Computed values

Q: What does r2SCAN give for Sc4BS3 (Cmmm)?
A: The magnetic moment is 0.0 μB per atom.

Task: estimate the r2SCAN result for La5IrSe4 (#87).
Answer: V/N 29 Å^3/atom